Computed values

Task: estimate the PET-OMAD-S (machine-learned potential) result for Ga3P2As (Pmn21).
Answer: elastic Debye temperature 366.4 K

Task: estimate the PBE0-1/3 result for KSrSb (P63/mmc).
Answer: computed smallest direct gap 2.033 eV

Task: estimate the DFT-HSE06 result for BaScO3 (Pm-3m).
Answer: volume 15 Å³ per atom

Task: estimate the PET-OMat-S+D3(BJ) (machine-learned potential) result for Cd5S2Te3 (Imm2).
Answer: volume 30 Å³ per atom

Task: estimate the DFT-HSE06 result for BaGa2Al4 (Cmmm).
Answer: volume 21 Å³ per atom

Task: estimate the DFT-r2SCAN result for HfPtNiCu (F-43m).
Answer: computed band gap 0.0 eV

Task: estimate the MS-B86bl result for LaAu2ZnAl (I-4m2).
Answer: volume 21 Å³ per atom

Task: estimate the DFT-PBEsol result for MgB2C2 (I4/mcm).
Answer: formation energy 0.0 eV per atom

Task: estimate the DFT-HSE06 result for Cd2Pb2S3Se (Pmm2).
Answer: computed band gap 1.7 eV

Task: estimate the WC result for V2CGe (P63/mmc) (+1.12% shear strain between [1-100] and [11-20]).
Answer: density of states within about 0.2 eV of the Fermi level 0.645 states/eV per atom

Task: estimate the DFT-PBEsol result for CsKPdGe2 (P-6m2) (remark: doubtful).
Answer: hole mass (harmonic mean over directions) 0.618 m_e

Task: estimate the DFT-PBEsol result for MgZnO2 (R3m).
Answer: lattice constant a 3.234 Å, lattice constant c 15.71 Å, density 4.260 g/cm³, mean distance to the nearest neighbour 1.969 Å, shortest distance from Mg to its first shell of neighbours 1.965 Å and longest distance from Mg to its first shell of neighbours 1.977 Å

Q: What does DFT-HSE06 give for CoCuIn2 (Imm2) (remark: doubtful: the cell isn't fully relaxed)?
A: The magnetic moment is 0.5 μB per atom.

Task: estimate the HSE06+D3(BJ) result for antimonselite (Sb2Se3).
Answer: formation energy -0.3 eV per atom
In experiments on it, the formation enthalpy is -128.7 kJ/mol (298.15 K).

Q: What does DFT-HSE06 give for Cd2PtO4 (Pbam)?
A: The computed smallest direct gap is 2.132 eV.

Task: estimate the optB88-vdW result for CoAl2 (Fm-3m).
Answer: computed band gap 0.0 eV

Q: What does r2SCAN+rVV10 give for TaNbMn (Imma)?
A: The magnetic moment is 0.5 μB per atom.

Task: estimate the DFT-PBEsol result for Ni2Si3 (P63/mmc) (using the Pt2Si3 cell parameters).
Answer: mean distance to the nearest neighbour 2.475 Å and mean distance from the Ni site to its 8 nearest neighbours 2.522 Å

Q: What does r2SCAN+SOC give for Zr4In (I4/m)?
A: The density of states within about 0.4 eV of the Fermi level is 1.070 states/eV per atom.

Task: estimate the DFT-PBEsol result for Na2HgO2 (I4/mmm) (-1% uniaxial strain along [100]).
Answer: computed band gap 1.7 eV

Task: estimate the DFT (LDA) result for CoNi2 (Fmmm).
Answer: magnetic moment 0.9 μB per atom

Task: estimate the DFT-HSE06 result for InGa2AsSb2 (P3m1).
Answer: formation energy -0.2 eV per atom

Task: estimate the WC result for ZrTa5Pt2 (P-4m2).
Answer: density of states within about 0.2 eV of the Fermi level 0.735 states/eV per atom

Task: estimate the DFT (LDA) result for NiB (Cmcm).
Answer: density of states within about 0.2 eV of the Fermi level 0.276 states/eV per atom and mean Fermi velocity 4.899 10⁵ m/s